HSE06 with spin-orbit coupling where it matters, averaged at 300 K, over all directions gives AgCuZnSnSe4 (I-4) a mean hole mass in HSE06 of 0.74 mₑ. r2SCAN+U gives Mn4Ni2Zn3O12 (#15) a density of 5.54 g/cm³ and an energy above competing phases of 12 meV/atom. the study of doping limits (r2SCAN+rVV10, against HSE06's band edges) predicts that SnHgCu2S4 (#121) has a p-type doping limit above the valence-band top of 0.13 eV and a n-type doping limit below the conduction-band bottom of 0.12 eV. DFT (r2SCAN) gives VSiO3 (#15) a bulk modulus of 151 GPa.